Computed values

GGA-PBE gives ditantalum pentoxide [Pmmn] ((001) in-plane biaxial strain of -0.5%) a longest Ta bond length in the first coordination shell of 2.212 Å and a strain perpendicular to the (001) plane of 0.293 %. r²SCAN gives TaTi3Si2Ge2 [Pmmm] a longest Ta bond length in the first coordination shell of 2.951 Å. GGA-PBE predicts that TaW6 [Fmmm] has a longest Ta bond length in the first coordination shell of 2.817 Å. r²SCAN predicts that ZrTaNb2N4 [Pmm2] ((001) in-plane biaxial strain of -1%) has a longest Ta bond length in the first coordination shell of 2.222 Å and a strain perpendicular to the (001) plane of 0.624 %. GGA-PBEsol predicts that Ta2WC3 [C2/m] (+2.4% strain applied along the [010] axis) has a longest Ta bond length in the first coordination shell of 2.231 Å and an average lateral strain of -0.644 %. GGA-PBE predicts that TaNb5P6 [Imm2] ((010) in-plane biaxial strain of -2.4%) has a longest Ta bond length in the first coordination shell of 2.532 Å and a strain perpendicular to the (010) plane of 2.094 %. GGA-PBE predicts that TaW2 [Fmmm] (-0.75% uniaxial strain along [010]) has a longest Ta bond length in the first coordination shell of 2.816 Å and an average lateral strain of 0.250 %. GGA-PBEsol gives yttrium orthotantalate [P2_1] ((001) in-plane biaxial strain of +2%) a longest Ta bond length in the first coordination shell of 2.196 Å and a strain perpendicular to the (001) plane of -1.766 %. GGA-PBE gives TaOS [Cmmm] (under 8 GPa) a longest Ta bond length in the first coordination shell of 2.067 Å and a volumetric strain of -4.168 %. PBE+D3(BJ) gives SbTaCl8 [Cmmm] (under 0.5 GPa) a longest Ta bond length in the first coordination shell of 2.388 Å and a volumetric strain of -3.136 %. GGA-PBE predicts that TaNBr [Cmmm] (at 16 GPa) has a longest Ta bond length in the first coordination shell of 2.043 Å and a volumetric strain of -9.341 %. r²SCAN predicts that TaNbRu2Co2 [Imm2] (-0.5% uniaxial strain along [010]) has a longest Ta bond length in the first coordination shell of 3.006 Å and an average lateral strain of 0.174 %. GGA-PBE predicts that Ta2NbC3 [C2/m] (+1.6% strain applied along the [001] axis) has a longest Ta bond length in the first coordination shell of 2.257 Å and an average lateral strain of -0.374 %. r²SCAN gives Ta3NbC4 [C2/m] (+0.8% strain applied along the [010] axis) a longest Ta bond length in the first coordination shell of 2.240 Å and an average lateral strain of -0.186 %. GGA-PBEsol predicts that TaRuRhCo [Pmmm] (-1.5% strain applied along the [010] axis) has a longest Ta bond length in the first coordination shell of 2.683 Å and an average lateral strain of 0.533 %. GGA-PBE predicts that La3TaO7 [Cmmm] has a longest Ta bond length in the first coordination shell of 2.023 Å. GGA-PBEsol gives TaMoN2 [Imm2] (+1.2% strain applied along the [010] axis) a longest Ta bond length in the first coordination shell of 2.212 Å and an average lateral strain of -0.299 %. GGA-PBEsol gives LaScTa2O8 [Cm] (+1.5% strain applied along the [001] axis) a longest Ta bond length in the first coordination shell of 2.156 Å and an average lateral strain of -0.298 %. r²SCAN gives Ta3CN2 [C2/m] (-1% uniaxial strain along [100]) a longest Ta bond length in the first coordination shell of 2.357 Å and an average lateral strain of 0.293 %. GGA-PBE gives TiTaAl4 [Amm2] (-2% biaxial strain in the (010) plane) a longest Ta bond length in the first coordination shell of 3.024 Å and a strain perpendicular to the (010) plane of 1.451 %. r²SCAN gives TaWN2 [Cm] (+0.8% biaxial strain in the (001) plane) a longest Ta bond length in the first coordination shell of 2.091 Å and a strain perpendicular to the (001) plane of -0.596 %. GGA-PBE predicts that TaNbO5 [Pmm2] (-2% strain applied along the [001] axis) has a longest Ta bond length in the first coordination shell of 2.228 Å and an average lateral strain of 0.328 %. GGA-PBEsol gives TaNbN2 [Pmm2] a longest Ta bond length in the first coordination shell of 2.212 Å. GGA-PBE gives KLiTa2O6 [Pmm2] (-1.6% strain applied along the [010] axis) a longest Ta bond length in the first coordination shell of 2.210 Å and an average lateral strain of 0.465 %. r²SCAN gives Sn2TiTaO6 [Pmm2] (remark: doubtful) a longest Ta bond length in the first coordination shell of 2.269 Å. GGA-PBEsol gives Ti2TaVSi4 [Pmmm] (+1.2% strain applied along the [100] axis) a longest Ta bond length in the first coordination shell of 2.869 Å and an average lateral strain of -0.426 %.